DFT results

monoclinic Sn3PtS5Se3 in Pm by PBE+D3(BJ) => ⟨d⟩ from the Pt site to its 6 NNs 2.437 Å
monoclinic TaNa2O3 in C2/m by HSEsol => computed minimum direct band gap 2.015 eV